Compound; Symmetry; System; Theory; Remark; Surface energy σ [J m⁻²]
tetragonal Ti2Ge; I4/mcm, no. 140; (101) face, 15.6 Å film; LDA; doubtful: it includes the strain energy of another functional's geometry; 2.19
rhombohedral Ba2Pt; R-3m, no. 166; (11-20) face, 11.3 Å film; r2SCAN+SOC; -; 0.53
ScVAu4; P4/mmm; (110) surface, 9.7 Å film; PBEsol; -; 1.29
hexagonal Sc3MnAl3Si2; P-62m, no. 189; (10-10) face, 11.4 Å film; SevenNet-0 (machine-learned potential); not the ground state; 1.40
hexagonal Hf2Co3Ge; P6_3/mmc, no. 194; (10-10) face, 8.6 Å film; MACE-MPA-0 (machine-learned potential); -; 2.30
rhombohedral Hf2CSe; R3m, no. 160; (11-20) face, 10.1 Å film; r2SCAN+SOC; doubtful: it includes the strain energy of another functional's geometry; 2.14
MgPb3S3Se; Cm; (010) surface, 4.1 Å film; HSE06; -; 0.17
hexagonal NiSe; P6_3/m, no. 176; (0001) face, 7.5 Å film; GAM; doubtful: it includes the strain energy of another functional's geometry; 0.24
monoclinic AlBN2; Pc, no. 7; (010) face, 16.9 Å film; HSE06; -; 2.35
orthorhombic K2MgH3F; Immm, no. 71; (001) face, 13.3 Å film; HSE06; -; 0.13
monoclinic HfO2; C2/m, no. 12; (110) face, 8.9 Å film; r2SCAN; -; 0.99
orthorhombic BaRu2O6; Pbam, no. 55; (100) face, 9.0 Å film; mBEEF; doubtful: it includes the strain energy of another functional's geometry; 0.74
rhombohedral In2Ga2PSb3; R-3m, no. 166; (11-20) face, 4.0 Å film; PET-OMAD-S (machine-learned potential); -; 0.34
trigonal LaYCu2Si2; P-3m1, no. 164; (11-20) face, 4.1 Å film; AM05; doubtful: it includes the strain energy of another functional's geometry; 1.53
orthorhombic TaNb2Ge6; C222, no. 21; (001) face, 13.5 Å film; r2SCAN; -; 1.83
tetragonal Sr3Ti2O6; I4/mmm, no. 139; (101) face, 11.5 Å film; HISS; doubtful: it includes the strain energy of another functional's geometry; 1.03
trigonal Ti3Pd4In2; P-3m1, no. 164; (0001) face, 8.5 Å film; PBEsol; -; 1.94
IrSb; P63/mmc; (11-20) surface, 12.0 Å film; r2SCAN+SOC; doubtful: it includes the strain energy of another functional's geometry; 1.10
monoclinic MoAs2; C2/m, no. 12; (110) face, 12.1 Å film; r2SCAN+SOC; doubtful: it includes the strain energy of another functional's geometry; 1.12
tetragonal Nb5Mo4Co; P4/mmm, no. 123; (110) face, 6.8 Å film; HSE06; doubtful: it includes the strain energy of another functional's geometry; 2.48
orthorhombic Ba2IrO3; Immm, no. 71; (010) face, 8.0 Å film; r2SCAN; -; 1.04
trigonal KNaTeBr6; P312, no. 149; (11-20) face, 11.0 Å film; LDA; doubtful: it includes the strain energy of another functional's geometry; 0.40
tetragonal Mn2ZrGe2; I4/mmm, no. 139; (100) face, 3.8 Å film; PBEsol; doubtful: this method may have relaxed the cell to another structure than the given one; 2.05
tetragonal Ti5RhPd4; P4/mmm, no. 123; (101) face, 8.4 Å film; r2SCAN; -; 2.17
hexagonal MnCo3; P-6m2, no. 187; (11-20) face, 3.7 Å film; MEAM (force field); -; 1.93
orthorhombic In4GaTe5; Immm, no. 71; (010) face, 12.3 Å film; vdW-DF-cx; doubtful: it includes the strain energy of another functional's geometry; 0.35
TiSiGe; Fdd2; (010) surface, 10.8 Å film; PBEsol; -; 1.94
ThTlTe2Br; P21/m; (010) surface, 4.4 Å film; PBEsol; -; 0.28
tetragonal Mg4ZrZn5; P4/mmm, no. 123; (110) face, 6.8 Å film; HSE06; doubtful: it includes the strain energy of another functional's geometry; 0.96
trigonal TaAlN2; P3m1, no. 156; (11-20) face, 9.3 Å film; r2SCAN; -; 1.12
monoclinic Ba2RuO2Se2; C2/m, no. 12; (010) face, 4.0 Å film; HSE12s; doubtful: it includes the strain energy of another functional's geometry; 0.56
cubic MnFeAl2; Fm-3m, no. 225; (110) face, 8.2 Å film; LDA; doubtful: it includes the strain energy of another functional's geometry; 2.20